First-principles data

r2SCAN with a full core hole gives an O atom (of a hydroxyl; neighbours In at 2.22 Å (which has 6 O), In at 2.28 Å (5 O), In at 2.30 Å (5 O); H at 1.007 Å; 1.01 Å from the defect) at interstitial H (charge +1; as a hydroxyl; nearest metals In at 2.7 Å, Ga at 2.7 Å, In at 2.7 Å, In at 2.8 Å and In at 2.9 Å) in amorphous InGaZnO_x (In/Ga/Zn molar ratio 4/1/1) (1 eV broadening, energy scale calibrated to ZnO's measured peak) (remark: not checked against measurements; a learned potential made the glass) a σ_peak (O K-edge absorption, 1st of 2 peaks) of 0.91 Mb and an O K-edge XANES peak height (absolute cross section, 2nd of 2 peaks) of 1.12 Mb.

r2SCAN with a full core hole gives an O atom (neighbours Ga at 1.84 Å (which has 5 O), In at 2.10 Å (5 O), In at 2.15 Å (6 O)) in low-density a-InGaZnO4 (ρ = 5.53 g/cm³) (defect-free, quenched sample 2, 1 eV broadening, energy scale calibrated to ZnO's measured peak) (remark: not checked against measurements; a learned potential made the glass) a σ_peak (O K-edge absorption, 1st of 5 peaks) of 0.83 Mb, an O K-edge XANES peak height (absolute cross section, 2nd of 5 peaks) of 0.89 Mb, an O K-edge absorption cross section at the 3rd of 5 peaks of 0.73 Mb, an O K-edge NEXAFS peak height (absolute cross section, 4th of 5 peaks) of 0.44 Mb and an O K-edge NEXAFS peak height (absolute cross section, 5th of 5 peaks) of 0.43 Mb.

LAK with a full core hole on r2SCAN geometries gives an O atom (neighbours Ga at 1.97 Å (which has 5 O), Zn at 2.06 Å (5 O), In at 2.11 Å (5 O), In at 2.24 Å (6 O); 2.59 Å from the defect) at an O vacancy (charge 0; the missing O was bonded to 3 In and 1 Zn; nearest metals In at 1.5 Å, Zn at 1.8 Å, In at 2.3 Å, In at 2.9 Å and Zn at 3.3 Å) in amorphous InGaZnO_x (In/Ga/Zn molar ratio 5/1/6) (1 eV broadening, energy scale calibrated to ZnO's measured peak) (remark: not checked against measurements; a learned potential made the glass) a σ_peak (O K-edge absorption, 1st of 2 peaks) of 1.03 Mb and an O K-edge XANES peak height (absolute cross section, 2nd of 2 peaks) of 0.45 Mb.

r2SCAN with half a core hole predicts that an O atom (neighbours Ga at 1.84 Å (which has 4 O), Ga at 1.86 Å (4 O), Ga at 1.94 Å (5 O)) in amorphous InGaZnO_x (In/Ga/Zn molar ratio 4/2/3) (defect-free, quenched sample 4, 1 eV broadening, energy scale calibrated to ZnO's measured peak) (remark: not checked against measurements; a learned potential made the glass) has a σ_peak (O K-edge absorption, 1st of 2 peaks) of 1.26 Mb and an O K-edge XANES peak height (absolute cross section, 2nd of 2 peaks) of 0.96 Mb.

r2SCAN with half a core hole gives an O atom (of a hydroxyl; neighbours Zn at 2.08 Å (which has 5 O), In at 2.27 Å (6 O), In at 2.32 Å (6 O); H at 0.971 Å; 0.97 Å from the defect) at interstitial H (charge +1; as a hydroxyl; nearest metals Zn at 2.4 Å, In at 2.5 Å, In at 2.8 Å, Ga at 2.9 Å and Zn at 2.9 Å) in amorphous InGaZnO_x (In/Ga/Zn molar ratio 1/3/2) (1 eV broadening, energy scale calibrated to ZnO's measured peak) (remark: not checked against measurements; a learned potential made the glass) a σ_peak (O K-edge absorption, 1st of 3 peaks) of 0.96 Mb, an O K-edge XANES peak height (absolute cross section, 2nd of 3 peaks) of 0.94 Mb and an O K-edge absorption cross section at the 3rd of 3 peaks of 1.23 Mb.

r2SCAN with a full core hole gives an O atom (neighbours In at 2.10 Å (which has 5 O), In at 2.10 Å (5 O), In at 2.10 Å (5 O); 3.16 Å from the defect) at an O vacancy (charge +2; the missing O was bonded to 3 In; nearest metals In at 2.1 Å, In at 2.1 Å, In at 2.3 Å, In at 3.5 Å and In at 3.6 Å) in a-In2O3 (1 eV broadening, energy scale calibrated to ZnO's measured peak) (remark: not checked against measurements; a learned potential made the glass; includes a lasting rearrangement of the glass) a σ_peak (O K-edge absorption, 1st of 2 peaks) of 1.29 Mb and an O K-edge XANES peak height (absolute cross section, 2nd of 2 peaks) of 0.62 Mb.

LAK with a full core hole on r2SCAN geometries predicts that an O atom (neighbours Zn at 1.91 Å (which has 4 O), In at 2.05 Å (5 O), In at 2.26 Å (6 O)) in amorphous InGaZnO_x (In/Ga/Zn molar ratio 1/1/2) (defect-free, quenched sample 1, 1 eV broadening, energy scale calibrated to ZnO's measured peak) (remark: not checked against measurements; a learned potential made the glass) has a σ_peak (O K-edge absorption, 1st of 4 peaks) of 0.76 Mb, an O K-edge XANES peak height (absolute cross section, 2nd of 4 peaks) of 0.76 Mb, an O K-edge absorption cross section at the 3rd of 4 peaks of 0.59 Mb and an O K-edge NEXAFS peak height (absolute cross section, 4th of 4 peaks) of 0.42 Mb.

LAK with a full core hole on r2SCAN geometries predicts that an O atom (neighbours In at 2.03 Å (which has 6 O), In at 2.08 Å (6 O), Zn at 2.11 Å (5 O), In at 2.27 Å (6 O)) in amorphous InGaZnO_x (In/Ga/Zn molar ratio 5/1/3) (defect-free, quenched sample 2, 1 eV broadening, energy scale calibrated to ZnO's measured peak) (remark: not checked against measurements; a learned potential made the glass) has a σ_peak (O K-edge absorption, 1st of 4 peaks) of 1.01 Mb, an O K-edge XANES peak height (absolute cross section, 2nd of 4 peaks) of 0.75 Mb, an O K-edge absorption cross section at the 3rd of 4 peaks of 0.57 Mb and an O K-edge NEXAFS peak height (absolute cross section, 4th of 4 peaks) of 0.59 Mb.

LAK with a full core hole on r2SCAN geometries gives the mean spectrum of 32 random O atoms in amorphous InGaZnO_x (In/Ga/Zn molar ratio 2/2/1) (defect-free, 1 eV broadening, energy scale calibrated to ZnO's measured peak) (remark: not checked against measurements; a learned potential made the glass) an oxygen K-shell absorption cross-section σ at the spectrum's only peak of 0.91 Mb.

LAK with a full core hole on r2SCAN geometries predicts that an O atom (neighbours Ga at 1.91 Å (which has 5 O), In at 2.09 Å (5 O), In at 2.35 Å (6 O), In at 2.40 Å (6 O); 2.88 Å from the defect) at an O vacancy (charge +2; the missing O was bonded to 2 In and 1 Ga; nearest metals In at 2.1 Å, Ga at 2.4 Å, In at 2.8 Å, In at 3.1 Å and In at 3.5 Å) in a-In-Ga-O (cation ratio In:Ga = 3:1) (1 eV broadening, energy scale calibrated to ZnO's measured peak) (remark: not checked against measurements; a learned potential made the glass; includes a lasting rearrangement of the glass) has a σ_peak (O K-edge absorption, 1st of 5 peaks) of 0.89 Mb, an O K-edge XANES peak height (absolute cross section, 2nd of 5 peaks) of 0.91 Mb, an O K-edge absorption cross section at the 3rd of 5 peaks of 0.64 Mb, an O K-edge NEXAFS peak height (absolute cross section, 4th of 5 peaks) of 0.52 Mb and an O K-edge NEXAFS peak height (absolute cross section, 5th of 5 peaks) of 0.35 Mb.

r2SCAN with half a core hole predicts that an O atom (neighbours Zn at 2.04 Å (which has 4 O), Zn at 2.04 Å (5 O), In at 2.14 Å (6 O), In at 2.16 Å (6 O)) in a-In-Zn-O (cation ratio In:Zn = 1:3) (defect-free, quenched sample 3, 1 eV broadening, energy scale calibrated to ZnO's measured peak) (remark: not checked against measurements; a learned potential made the glass) has an oxygen K-shell absorption cross-section σ at the spectrum's only peak of 1.22 Mb.

r2SCAN with a full core hole gives an O atom (neighbours Ga at 1.83 Å (which has 4 O), Zn at 1.89 Å (4 O), In at 2.05 Å (5 O)) in amorphous InGaZnO_x (In/Ga/Zn molar ratio 1/2/1) (defect-free, quenched sample 2, 1 eV broadening, energy scale calibrated to ZnO's measured peak) (remark: not checked against measurements; a learned potential made the glass) a σ_peak (O K-edge absorption, 1st of 4 peaks) of 0.51 Mb, an O K-edge XANES peak height (absolute cross section, 2nd of 4 peaks) of 0.99 Mb, an O K-edge absorption cross section at the 3rd of 4 peaks of 0.90 Mb and an O K-edge NEXAFS peak height (absolute cross section, 4th of 4 peaks) of 0.49 Mb.

LAK with a full core hole on r2SCAN geometries predicts that an O atom (neighbours In at 2.03 Å (which has 6 O), In at 2.07 Å (6 O), In at 2.14 Å (6 O)) in a-In-Ga-O (cation ratio In:Ga = 1:1) (defect-free, quenched sample 3, 1 eV broadening, energy scale calibrated to ZnO's measured peak) (remark: not checked against measurements; a learned potential made the glass) has a σ_peak (O K-edge absorption, 1st of 2 peaks) of 1.05 Mb and an O K-edge XANES peak height (absolute cross section, 2nd of 2 peaks) of 0.73 Mb.

r2SCAN with half a core hole predicts that an O atom (neighbours In at 2.12 Å (which has 6 O), In at 2.19 Å (5 O), In at 2.20 Å (6 O), In at 2.25 Å (6 O)) in amorphous InGaZnO_x (In/Ga/Zn molar ratio 3/1/1) (defect-free, quenched sample 3, 1 eV broadening, energy scale calibrated to ZnO's measured peak) (remark: not checked against measurements; a learned potential made the glass) has a σ_peak (O K-edge absorption, 1st of 2 peaks) of 1.26 Mb and an O K-edge XANES peak height (absolute cross section, 2nd of 2 peaks) of 1.11 Mb.

r2SCAN with a full core hole gives an O atom (of a hydroxyl; neighbours In at 2.23 Å (which has 6 O), In at 2.35 Å (6 O), In at 2.41 Å (6 O); H at 0.971 Å; 0.97 Å from the defect) at interstitial H (charge +1; as a hydroxyl; nearest metals In at 2.5 Å, In at 2.6 Å, In at 2.6 Å, In at 2.9 Å and In at 3.1 Å) in amorphous In-Ga-Zn oxide (In:Ga:Zn = 10:1:1) (1 eV broadening, energy scale calibrated to ZnO's measured peak) (remark: not checked against measurements; a learned potential made the glass) a σ_peak (O K-edge absorption, 1st of 2 peaks) of 1.55 Mb and an O K-edge XANES peak height (absolute cross section, 2nd of 2 peaks) of 0.93 Mb.

r2SCAN with a full core hole predicts that an O atom (neighbours Zn at 1.92 Å (which has 4 O), Zn at 1.98 Å (4 O), In at 2.03 Å (5 O)) in amorphous In-Ga-Zn oxide (In:Ga:Zn = 1:3:6) (defect-free, quenched sample 4, rearranged to a lower form, 1 eV broadening, energy scale calibrated to ZnO's measured peak) (remark: not checked against measurements; a learned potential made the glass) has a σ_peak (O K-edge absorption, 1st of 4 peaks) of 0.79 Mb, an O K-edge XANES peak height (absolute cross section, 2nd of 4 peaks) of 0.88 Mb, an O K-edge absorption cross section at the 3rd of 4 peaks of 0.43 Mb and an O K-edge NEXAFS peak height (absolute cross section, 4th of 4 peaks) of 0.40 Mb.

r2SCAN with a full core hole gives an O atom (neighbours Ga at 1.82 Å (which has 4 O), In at 2.08 Å (5 O), In at 2.23 Å (6 O); 3.39 Å from the defect) at an O vacancy (charge 0; the missing O was bonded to 3 In and 1 Zn; nearest metals Zn at 1.7 Å, In at 1.8 Å, In at 2.2 Å, In at 2.6 Å and Zn at 3.5 Å) in amorphous InGaZnO_x (In/Ga/Zn molar ratio 2/1/1) (1 eV broadening, energy scale calibrated to ZnO's measured peak) (remark: not checked against measurements; a learned potential made the glass) a σ_peak (O K-edge absorption, 1st of 2 peaks) of 1.01 Mb and an O K-edge XANES peak height (absolute cross section, 2nd of 2 peaks) of 0.88 Mb.

r2SCAN with a full core hole predicts that an O atom (neighbours In at 2.14 Å (which has 5 O), In at 2.15 Å (6 O), In at 2.18 Å (6 O), Ga at 2.28 Å (5 O)) in amorphous In-Ga-Zn oxide (In:Ga:Zn = 2:1:2) (defect-free, quenched sample 4, 1 eV broadening, energy scale calibrated to ZnO's measured peak) (remark: not checked against measurements; a learned potential made the glass) has a σ_peak (O K-edge absorption, 1st of 4 peaks) of 1.04 Mb, an O K-edge XANES peak height (absolute cross section, 2nd of 4 peaks) of 0.80 Mb, an O K-edge absorption cross section at the 3rd of 4 peaks of 0.64 Mb and an O K-edge NEXAFS peak height (absolute cross section, 4th of 4 peaks) of 0.33 Mb.

LAK with a full core hole on r2SCAN geometries gives an O atom (neighbours Ga at 1.86 Å (which has 5 O), Ga at 1.90 Å (5 O), Ga at 1.91 Å (4 O)) in a-Ga2O3 (defect-free, quenched sample 1, 1 eV broadening, energy scale calibrated to ZnO's measured peak) (remark: not checked against measurements; a learned potential made the glass) a σ_peak (O K-edge absorption, 1st of 3 peaks) of 1.41 Mb, an O K-edge XANES peak height (absolute cross section, 2nd of 3 peaks) of 0.77 Mb and an O K-edge absorption cross section at the 3rd of 3 peaks of 0.75 Mb.